Computed values

the aqueous oxidation of the Si-Ge bond of Si(OSiH3)(GeH3)2-GeH3 (a cluster model of SiGe under its native oxide) by H2O2, 3 further explicit waters, etchant at 1 mol/L, multistep oxidation by ωB97M-V/SMD//B3LYP-D4 (remark: this method missed its lab check) → G(reactant complex) − G(separated reactants) at 25 °C 30.5 kJ/mol, ΔG(INT) vs. separated reactants (adduct, 25 °C) 84.9 kJ/mol, Gibbs energy of the second transition state relative to the separated reactants (Ge-O forms, Si-Ge breaks, O-O breaks and 2 H transfers, 25 °C) 103.6 kJ/mol, Gibbs free energy of the product complex relative to the separated reactants at 25 °C -424.8 kJ/mol
Si-O bond-breaking step in the wet etch of Si(OSiH3)2(CH3)-OSiH3 (low-k organosilicate glass cluster model) by aqueous F⁻ with NH4⁺, extra explicit H2O: 3, etchant: 1 mol/L, preassociated, mechanism: associative by PBE0-D3(BJ)/SMD//B3LYP-D4 (remark: this method missed its lab check) → G(reactant complex) − G(separated reactants) at 25 °C 31.9 kJ/mol, first transition-state free energy referenced to the reactants at infinite separation (silicon–fluorine bond formation, 25 °C) 62.9 kJ/mol, ΔG(INT) vs. separated reactants (adduct, 25 °C) 55.3 kJ/mol, ΔG(isolated reactants → transition state 2) for cleavage of the Si–O bond at 25 °C 79.9 kJ/mol, Gibbs free energy of the product complex relative to the separated reactants at 25 °C 56.5 kJ/mol
the aqueous cleavage of the Si-N bond of Si(NH2)2F-NHSiH3 (a cluster model of silicon nitride) by acid hydrolysis with H3O⁺, 4 further explicit waters, etchant at 1 mol/L, associative path by ωB97M-V/SMD//B3LYP-D4 (remark: this method missed its lab check) → G(reactant complex) − G(separated reactants) at 25 °C -2.3 kJ/mol, first transition-state free energy referenced to the reactants at infinite separation (silicon–oxygen bond formation, 25 °C) 12.9 kJ/mol, G(first intermediate, adduct) − G(separated reactants) at 25 °C -16.9 kJ/mol, ΔG‡ for H transfer via TS3 measured from the separated reactants at 25 °C -19.0 kJ/mol, Gibbs free energy change for forming the third intermediate (adduct) from the isolated reactants at 25 °C -49.6 kJ/mol, G_rel of the 4th TS (Si–N bond-breaking step, 25 °C, separated reactants as reference) -15.2 kJ/mol
B–O bond scission by H3PO4(aq) in the B(OH)F-OSi(OH)3 cluster model of borosilicate glass, 3 extra explicit H2O, [etchant] = 1 M, associative pathway by r2SCAN-D4/SMD//B3LYP-D4 (remark: this method missed its lab check) → G(reactant complex) − G(separated reactants) at 25 °C 10.4 kJ/mol, G(first intermediate, adduct) − G(separated reactants) at 25 °C -11.3 kJ/mol, Gibbs free energy change from the isolated reactants to the second transition state (involving 2 H transfers) at 25 °C 23.8 kJ/mol, ΔG(IM2) relative to isolated reactants (adduct, T = 25 °C) 23.1 kJ/mol, ΔG(separated reactants → B-O cleavage TS3) at 25 °C 33.0 kJ/mol, Gibbs free energy of the product complex relative to the separated reactants at 25 °C 13.3 kJ/mol
cleavage of the Si–H bond in SiH(SiH3)2-H (Si cluster model) by aqueous HF2⁻, no further explicit waters, etchant at 1 mol/L, associative path by ωB97M-V/SMD//B3LYP-D4 (remark: this method missed its lab check; with so few waters the separated reactants lie too high, so the etchant seems too reactive) → G(reactant complex) − G(separated reactants) at 25 °C 23.1 kJ/mol, first transition-state free energy referenced to the reactants at infinite separation (silicon–fluorine bond formation, 25 °C) 75.1 kJ/mol, ΔG(INT) vs. separated reactants (adduct, 25 °C) 50.1 kJ/mol, G(TS2) − G(separated reactants) for the Si–H bond-breaking and H-transfer step at 25 °C 65.2 kJ/mol, Gibbs free energy of the product complex relative to the separated reactants at 25 °C -61.0 kJ/mol
aqueous cleavage of the Si-O bond of Si(OH)2-O in the ring Si(OH)2O(Si(OH)2O) (a cluster model of strained SiO2) by HF with H3O⁺, extra explicit H2O: 3, etchant: 1 mol/L, preassociated, mechanism: associative by ωB97M-V/SMD//B3LYP-D4 (remark: this method missed its lab check) → G(reactant complex) − G(separated reactants) at 25 °C 24.9 kJ/mol, Gibbs activation energy ΔG‡ of TS1 measured from the separate reactants (2 H transfers with formation of the Si-F bond, 25 °C) 30.5 kJ/mol, G(first intermediate, adduct) − G(separated reactants) at 25 °C -10.2 kJ/mol, ΔG(IM2) relative to isolated reactants (adduct, T = 25 °C) -5.5 kJ/mol, Gibbs free energy of the product complex relative to the separated reactants at 25 °C -88.0 kJ/mol
aqueous oxidation of the Ge-Ge bond of GeH3-GeH3 (a cluster model of germanium) by H2O2, oxidation by a one-step mechanism, 1 mol dm⁻³ etchant, 3 explicit water molecules added by PBE0-D3(BJ)/SMD//B3LYP-D4 (remark: this method missed its lab check) → G(reactant complex) − G(separated reactants) at 25 °C 28.6 kJ/mol, Gibbs energy of the transition state relative to the separated reactants (2 Ge-O bonds form, Ge-Ge breaks, O-O breaks and 4 H transfers, 25 °C) 156.2 kJ/mol, Gibbs free energy of the product complex relative to the separated reactants at 25 °C -316.7 kJ/mol
the aqueous cleavage of the Si-N bond of Si(OH)3-NHSiH3 (a cluster model of silicon nitride) by HCl, 3 further explicit waters, etchant at 1 mol/L, its parts already together, associative path by ωB97M-V/C-PCM//B3LYP-D4 (remark: this method missed its lab check) → G(reactant complex) − G(separated reactants) at 25 °C -5.4 kJ/mol, first transition-state free energy referenced to the reactants at infinite separation (silicon–chlorine bond formation, 25 °C) 24.4 kJ/mol, ΔG(INT) vs. separated reactants (adduct, 25 °C) 20.7 kJ/mol, ΔG(isolated reactants → transition state 2) for cleavage of the Si–N bond at 25 °C 42.6 kJ/mol, Gibbs free energy of the product complex relative to the separated reactants at 25 °C 5.3 kJ/mol
aqueous cleavage of the B-N bond of B(OH)2-NHB(NH2)2 (a cluster model of boron nitride) by F⁻, 3 extra explicit H2O, [etchant] = 1 M, associative pathway by PBE0-D3(BJ)/SMD//B3LYP-D4 (remark: this method missed its lab check) → G(reactant complex) − G(separated reactants) at 25 °C 21.2 kJ/mol, first transition-state free energy referenced to the reactants at infinite separation (boron–fluorine bond formation, 25 °C) 72.1 kJ/mol, G(first intermediate, adduct) − G(separated reactants) at 25 °C 50.6 kJ/mol, relative free energy of the second transition structure (H transfer) at 25 °C, with the sum of the isolated reactants set to zero 65.1 kJ/mol, ΔG(IM2) relative to isolated reactants (adduct, T = 25 °C) 58.4 kJ/mol, ΔG‡ for H transfer via TS3 measured from the separated reactants at 25 °C 66.7 kJ/mol
wet chemical oxidation of the Ge-Si bond in SiGe (cluster model GeH2(SiH3)-SiH3) by aqueous Cl2, oxidation by a one-step mechanism, 1 mol dm⁻³ etchant, 3 explicit water molecules added by LC-ωPBE-D3(BJ)/SMD//B3LYP-D4 (remark: this method missed its lab check) → G(reactant complex) − G(separated reactants) at 25 °C 27.2 kJ/mol, free-energy barrier from the separated reactants for formation of the Ge–Cl and Si–Cl bonds with cleavage of the Ge–Si and Cl–Cl bonds at 25 °C 119.3 kJ/mol, Gibbs free energy of the product complex relative to the separated reactants at 25 °C -328.7 kJ/mol
the aqueous cleavage of the Ge-Si bond of GeH(SiH3)F-SiH3 (a cluster model of SiGe) by HF, 3 further explicit waters, etchant at 1 mol/L, associative path by LC-ωPBE-D3(BJ)/SMD//B3LYP-D4 (remark: this method missed its lab check) → G(reactant complex) − G(separated reactants) at 25 °C 22.6 kJ/mol, ΔG(INT) vs. separated reactants (adduct, 25 °C) 39.6 kJ/mol, G(TS2) − G(separated reactants) for Ge–Si bond breaking with H transfer at 25 °C 165.2 kJ/mol, Gibbs free energy of the product complex relative to the separated reactants at 25 °C 2.3 kJ/mol
aqueous reaction in which F⁻ breaks the Ge-Ge bond of the Ge model cluster GeH(GeH3)2-GeH3, direct mechanism with no adduct intermediate, 3 additional explicit waters, etchant concentration 1 mol/L by ωB97M-V/SMD//B3LYP-D4 (remark: this method missed its lab check) → G(reactant complex) − G(separated reactants) at 25 °C 34.9 kJ/mol, Gibbs free energy of the first transition state (Ge-F bond formation and Ge-Ge bond cleavage) relative to the separated reactants at 25 °C 140.7 kJ/mol, free energy at 25 °C of the bond-cleaved intermediate with a new group on the centre, relative to the isolated reactants 136.6 kJ/mol, free energy of the Ge–O bond-forming/H-transfer transition state TS2 at 25 °C relative to the reactants at infinite separation 159.7 kJ/mol, Gibbs free energy of the product complex relative to the separated reactants at 25 °C 72.1 kJ/mol